First-principles data

formula & symmetry & system & method & electron affinity [eV] \\
\hline
InGaNAs (11-20) & P3m1, no. 156 & 5.6-Å-thick slab & optB86b-vdW & 4.81 \\
InS & P6₃/mmc, no. 194 & freestanding sheet, 1-layer & PBE0@PBE & 3.88 \\
SbBr3 & R-3 & sheet, 4 layers & PBE0@PBE & 3.38 \\
In3GaTe4 & I-42m & (100) surface, 12.4 Å film & DFT (r2SCAN) & 4.68 \\